Task: estimate the r²SCAN+rVV10 result for TiAgRbCl6 in P312, trigonal.
Answer: electron mass (in the ab plane) 6.3 m_e and electron mass (along c) 16 m_e

Task: estimate the r²SCAN+rVV10 result for In2BaP2 in P2/m, monoclinic.
Answer: electron mass (along b) 0.21 m_e, electron mass (at 13° from the normal to the bc plane) 0.27 m_e and electron mass (at 13° from c) 0.41 m_e

Q: What does r²SCAN+U+rVV10 give for BaMoCl6 in R-3?
A: The electron mass (in the ab plane) is 1.6 m_e and the electron mass (along c) is 1.3 m_e.

Task: estimate the DFT (r2SCAN) result for Sc2CuSbO6 in R3, rhombohedral.
Answer: electron mass (in the ab plane) 0.58 m_e and electron mass (along c) 0.68 m_e